Simulation summary

Calculations on the (010) surface of RbBr2Cl (Cm) (7.7 Å film) with DFT-r2SCAN yield an ionization energy of 6.10 eV. Calculations on an atomically thin sheet of MoTe<sub>2</sub> (P-6m2) (thickness of 4 layers) with HISS yield an ionization energy of 5.24 eV. In the lab, MoTe2 (P63/mmc) shows an ionisation energy of 4.9 eV ((0001) face, photoemission). Calculations on the (10-10) CrLiRb<sub>2</sub>Br<sub>6</sub> surface (P-3m1) (12.6 Å slab) with DFT-HSE06 yield an ionization energy of 6.50 eV. Calculations on the (010) CdMg<sub>2</sub>S<sub>2</sub>Se surface (Cmc2<sub>1</sub>) (7.1 Å slab) with DFT-HSE06 yield an ionization energy of 6.84 eV.